First-principles data

* VZrC2(11-20) surface [R-3m, No. 166], 9.3 Å film: DFT-r2SCAN computed band gap 0.00 eV
* Ga2AlAs3 [P3m1], (11-20) surface, 6.1 Å film: DFT-PBE computed band gap 0.36 eV
* ZnCdS2(11-20) surface [R3m, No. 160], 3.9 Å film: PBE+D3(BJ) ionization energy 6.05 eV
* Hf3S4Se2, neutral S vacancy (site 2 of 2) in a sheet, 27-atom cell, from the pure elements: PET-OMat-S (machine-learned potential) formation energy 3.26 eV